According to DFT (PBEsol), the PtPdSi(110) surface (F-43m, cubic) (t_film = 8.1 Å) has a WF of 5.1 eV.
According to DFT (LDA), the (100) surface of NaAlSi (P4/nmm) (10.2 Å film) has a WF of 3.8 eV.
According to DFT (PBE), the HfTiN(010) surface (Cmmm, orthorhombic) (t_film = 11.3 Å) has a WF of 3.6 eV.
At the DFT (r2SCAN) level, a (10-10)-oriented surface of WC (tungsten monocarbide) (P6₃mc, hexagonal) (t_film = 10.8 Å) shows a WF of 4.3 eV. Experiment gives WC (P-6m2) a work function of 3.6 eV (Richardson constant 2.7 A/cm2K2).
At the DFT (LDA) level, a (010) film of CaSb2 (about 9 Å thick, with Ba for the outermost Ca) shows a WF of 3.0 eV.
According to PW91, the Ni₃Sn₄(001) surface (C2/m, monoclinic) (t_film = 10.2 Å) has a WF of 4.3 eV.
According to rVV10, a freestanding sheet of SnSb₂Se₂Te₂ (R3m, rhombohedral) (2-layer) (remark: doubtful) has a WF of 4.3 eV.
According to r²SCAN+SOC, the (100) surface of ThCu2Si2 (P4/nmm) (4.1 Å film) has a WF of 4.1 eV.
According to WC, the (111) surface of L12 Fe3Pt (Pm-3m) (8.5 Å film) has a WF of 5.0 eV.
According to vdW-DF, the LuReNiAl(110) surface (F-43m, cubic) (t_film = 6.7 Å) has a WF of 3.5 eV.
According to PW91, the HfZrC₂(110) surface (P4/mmm, tetragonal) (t_film = 11.6 Å) has a WF of 4.1 eV.
According to DFT (LDA), the BaFe₂S₃(110) surface (Cmcm, orthorhombic) (t_film = 19.8 Å) (remark: doubtful) has a WF of 3.3 eV.